Calculations on the Si vacancy in Si (silicon) (charge +2) with r2SCAN (remark: a lower structure may have been missed; this charge state may not be the stable one) yield a radial distance r from the vacancy site to each of the 4 nearest Si atoms of 2.39 Å.